WC predicts that Pd4Mg3Al in P4/mmm (P4/mmm order with 50% unlike pairs) (remark: doubtful: it includes the strain energy of another functional's geometry) has an E − E(Im-3m ordering) of -5.077 meV/atom.